{"formula": "rhombohedral perovskite LaAlO3", "case": "pair made of a F atom occupying an O lattice site and a Mg atom occupying an Al lattice site (F(O)–Mg(Al)), most stable configuration of each charge state", "xc": "HSE06", "remark": "rough, as the host's stress is far from linear; the supercell may bias an open shell's anisotropy; it may have changed its form; not checked against measurements", "change in formation energy at -2% biaxial strain in the (001) plane (charge +1, Fermi level at the valence band top) [meV]": 392}